Computed values

Mn$_2$Pd$_6$Ag(100) surface (C2/m), 8.2 Å film | HSE03 (remark: not the ground state) | density of states within about 0.2 eV of the Fermi energy 0.388 states/eV per atom | spin polarisation near the Fermi level -26.74 % | max. atomic spin moment m$_s$ 4.532 Bohr magnetons
rock-salt KBr (Fm-3m), (001) surface, 16.4 Å film | GW (G0W0@r²SCAN) (remark: doubtful) | freestanding-film absorptance A(589 nm) 0.000 % | freestanding-film absorptance A(193 nm) 0.000 %
In3Ga2AsSb4 (Cm), (010) surface, 6.7 Å film | HSE06 hybrid DFT (remark: doubtful: it includes the strain energy of another functional's geometry) | surface formation energy 0.49 J/m^2
reidite (ZrSiO$_4$) (I4$_1$/a), lanthanum on the zirconium site, 1 in 4 | BLYP | total magnetic moment per cell 0.999 Bohr magnetons | max. atomic spin moment m$_s$ 0.180 Bohr magnetons